First-principles data

At the r²SCAN+rVV10 level, Mg substituting for Ga (site 2 of 7) in Ga7AlN8 [P3m1] (14.3% Mg) (remark: doubtful: the moment doesn't fit the electron count, so bands are partly filled on this k-mesh) shows a cell spin magnetic moment of 0.897 μ_B and a highest spin moment of any atom of 0.685 μ_B. At the DFT (PBEsol) level, the (100) surface of Li2InSbSe4 [I-4m2] (11.1 Å film) shows a density of electronic states g(E) within roughly 0.2 eV on either side of the Fermi level of 0.049 states/eV per atom. According to DFT (r2SCAN), Ga3AlP2Sb2 [Pm, No. 6] has a volume per atom of 24.3 A^3/atom. According to DFT (PBEsol), HfZn3AlGa2 [C2/m] has a calculated bandgap energy of 0.00 eV. According to DFT (r2SCAN), a neutral In vacancy (next to 4 Au, 3 Sb and 3 Sn) in Au4In3SnSb4 [Cm] (36-atom cell, from the pure elements) has an energy of formation of 0.17 eV. According to GW (G0W0 from r²SCAN), I substituting for Br in HPbSeBr [C2/m] (1 in 6) has a calculated maximum gap around the Fermi energy of 2.543 eV and a calculated energy separation between the highest filled and lowest empty states of 2.543 eV. According to DFT (r2SCAN), Hf2Si(1 0 0) [I4/mcm, No. 140] (9.8 Å thick film) has a calculated bandgap energy of 0.00 eV. According to DFT (PBEsol), BaCoAuP(1 0 0) [P4/nmm, No. 129] (3.8 Å thick film) has a vacuum work function of 4.14 eV.